According to r²SCAN+rVV10, NbAu₂CuSe₄ (P4̄2m) has a net moment of 0.00 μB per atom.
At the hybrid DFT (HSE06) level, TiAlPrBaO₆ (P4mm) (remark: 4f levels left out) shows a calculated least direct gap of 3.40 eV and a calculated band gap with spin-orbit coupling of 3.17 eV.
According to DFT (r2SCAN), Al₂Fe₂Mn (Cmmm) has a net moment of 0.00 μB per atom.
At the r²SCAN+rVV10 level, Sc₁₈CsTe₂₁ (P6̄2m) shows a bulk modulus of 32 GPa.
According to r²SCAN+rVV10, AsS₃ (R32) has a calculated least direct gap of 2.42 eV.
At the r²SCAN+rVV10 level, the (101̄4) surface of Pt₃Re (R3̄m) shows a surface energy of 2.33 J/m².
According to hybrid DFT (HSE06), NdPaO4 (Fd-3m) (remark: 4f levels left out) has a calculated band gap of 4.53 eV.
At the DFT (r2SCAN) level, the (213̄1) surface of aluminium oxide (R3̄) shows an ionization potential of 6.23 eV.